compound & symmetry & system & method & remark & ¹⁹⁵Pt hyperfine A-tensor eigenvalue closest to zero [MHz] & middle-magnitude principal ¹⁹⁵Pt HFCC [MHz] & largest-magnitude principal value of the ¹⁹⁵Pt hyperfine tensor [MHz] & core-polarization term of ¹⁹⁵Pt A$_{iso}$ [MHz] \\
\hline
tetragonal strontium titanate & I4/mcm, no. 140 & Pt atom occupying a Ti lattice site ($\mathrm{Pt_{Ti}}$), charge -1, spin 1/2, about C1 symmetry, nucleus: Pt with 6 O at 2.00 to 2.17 Å, part of the defect and with the most spin & DFT-HSE06 & transition-metal guests' couplings missed their lab check; much of the isotropic part may be the PAW potential's error; some of the distortion may be the host's own; the orbital term is left out, and may be large & 338 & -404 & -423 & -1286 \\